{"formula": "bare In0.5Ga0.5As (110) substrate", "case": "surface As atom (bonded to 2 Ga and In, and to Cl of the adsorbate; 0.6 Å below the adsorbate-free surface's top heavy atom) beside reacted Cl2 (split into Cl (on In) and Cl (on As)), coverage 0.69 per nm²", "xc": "r2SCAN+rVV10", "remark": "the alloy is an ordered stand-in; other products may be lower", "bond length As-Ga [Å]": 2.48, "bond length As-In [Å]": 2.77, "bond length As-Cl (to the adsorbate) [Å]": 2.22}